DFT results

| Compound | Symmetry | Method | Result |
|---|---|---|---|
| La14YSc | P4/mmm | r2SCAN meta-GGA | 11 component of the elastic stiffness tensor in Voigt notation 42.4 GPa; 12 component of the elastic stiffness tensor in Voigt notation 12.2 GPa; 13 component of the elastic stiffness tensor in Voigt notation 20.1 GPa; 33 component of the elastic stiffness tensor in Voigt notation 31.4 GPa; 44 component of the elastic stiffness tensor in Voigt notation 17.9 GPa; 66 component of the elastic stiffness tensor in Voigt notation 7.1 GPa |
| La2Pd5Ga4 | Fmmm | r2SCAN meta-GGA | average Bader volume per La atom 22.9 Å3; average Bader volume per Pd atom 20.8 Å3; average Bader volume per Ga atom 15.9 Å3 |
| CrNi14Rh | Amm2 | r2SCAN meta-GGA | formation enthalpy 0.0 eV atom⁻¹ |
| Ba2Pd4GaSb3 | P-4m2 | r2SCAN meta-GGA | 450 nm reflectance 25 %; 550 nm reflectance 53 %; 633 nm reflectance 57 %; 650 nm reflectance 59 % |
| Y2O2(CN2) | P63/mmc | r2SCAN meta-GGA | Bader partial charge averaged over Y sites 2.22 e; Bader partial charge averaged over C sites 1.76 e; Bader partial charge averaged over O sites -1.43 e; Bader partial charge averaged over N sites -1.67 e |
| Sr4NiRe2O12 | R-3m | HSE06 hybrid DFT | theoretical smallest direct gap 3.17 eV; theoretical band-gap energy (incl. SOC) 3.01 eV |
| Eu3UO6 | R-3 | r2SCAN meta-GGA | theoretical energy gap for the semiconducting spin direction 2.04 eV |
| SrPtAg | P2_1/c | r2SCAN meta-GGA | Fermi-level DOS including spin-orbit effects 0.26 per eV per atom |
| C14H14Sn | P-1 | r²SCAN+rVV10 | effective mass of electrons 6.60 m_0 |
| PuNi2GeH | Cmcm | r2SCAN meta-GGA | magnitude of the spin contribution to the plutonium magnetic moment in the presence of SOC 4.41 Bohr magnetons |
| beta-BaZn2As2 | I4/mmm | r2SCAN meta-GGA | magnitude of the Zn quadrupole coupling constant 1.30 MHz; highest ν_NQR(Zn) 0.390 MHz; zz component of the As electric-field-gradient tensor in its principal axis system -0.05 ×10²¹ V/m²; (V_xx − V_yy)/V_zz at the As site 0.00; magnitude of the As quadrupole coupling constant 0.394 MHz; highest ν_NQR(As) 0.197 MHz |
| CuCo2O4 | R3m | r²SCAN+U | nearest-neighbour Co–O distance 1.91 Å; nearest-neighbour Cu–O distance 1.92 Å |
| CrRu5Ir6 | Cmmm | r2SCAN meta-GGA | ρλ figure of merit along the worst transport axis 9.92 ×10⁻¹⁶ Ω m² |
| cubic TaN | - | r2SCAN meta-GGA | 11 component of the elastic stiffness tensor in Voigt notation 778 GPa; 12 component of the elastic stiffness tensor in Voigt notation 142 GPa; 44 component of the elastic stiffness tensor in Voigt notation 50.5 GPa |
| La3MgPt | C2/m | r2SCAN meta-GGA | theoretical energy band gap 0.0 eV |
| RbHoSnTe3 | P2_1/m | r²SCAN+rVV10 | m_e* (DOS) 1.0 m_0; conduction-band effective DOS at room temperature 2.7e+19 cm^-3; splitting between the lowest and second-lowest conduction bands 0.37 eV; hole eff. mass 1.1 m_0; hole DOS effective mass 2.4 m_0; valence-band effective DOS at room temperature 9.5e+19 cm^-3 |